A Zn atom (bonded to 3 O; 2.52 Å from the defect) at interstitial H (charge -1; as a hydroxyl; nearest metals Zn at 2.5 Å, Zn at 2.5 Å, Zn at 3.2 Å, Ga at 3.6 Å and In at 3.6 Å) in InGaZnO4 (amorphous, low density, 4.75 g/cm³) was studied in r2SCAN meta-GGA (remark: not checked against measurements; a learned potential made the glass; metals trap two of the electrons, and in HSE06 such forms are almost never as stable as charge +1; without the cell's charged background, about 0.2 eV higher per unit of positive charge; with the core hole its sign may differ), where its initial-state Zn 1s core-level binding energy shift relative to the Zn average in the defect-free film equals 0.11 eV and its Zn 1s BE shift (initial state only, same atom, defective minus pristine) equals -0.13 eV.
Within r2SCAN meta-GGA, a Zn atom (bonded to 3 O; to 4 O without the defect; 2.36 Å from the defect) at an O vacancy holding one H (charge -1; as H on metal; the missing O was bonded to 1 Ga and 3 Zn; nearest metals Ga at 1.7 Å, Zn at 2.0 Å, Zn at 2.5 Å, Zn at 2.6 Å and Zn at 3.3 Å) in amorphous multicomponent oxide with In, Ga and Zn cations in a mole ratio of 1:1:4 (remark: not checked against measurements; a learned potential made the glass; it may ionize in a larger cell; metals trap two of the electrons, and in HSE06 such forms are almost never as stable as charge +1; includes a lasting rearrangement of the glass; without the cell's charged background, about 0.2 eV higher per unit of positive charge; with the core hole its sign may differ) is found to have an initial-state Zn 1s core-level binding energy shift relative to the Zn average in the defect-free film of 0.87 eV and a Zn 1s BE shift (initial state only, same atom, defective minus pristine) of 0.93 eV.
A Zn atom (bonded to 5 O; 3.84 Å from the defect) at an O vacancy (charge 0; the missing O was bonded to 1 In and 3 Zn; nearest metals Zn at 1.8 Å, Zn at 1.8 Å, Zn at 1.8 Å, In at 2.2 Å and Zn at 3.1 Å) in amorphous In-Zn-O with In:Zn = 1:3 was studied in r2SCAN meta-GGA (remark: not checked against measurements; a learned potential made the glass; includes a lasting rearrangement of the glass; with the core hole its sign may differ), where its initial-state Zn 1s core-level binding energy shift relative to the Zn average in the defect-free film equals -0.22 eV and its Zn 1s BE shift (initial state only, same atom, defective minus pristine) equals -0.01 eV.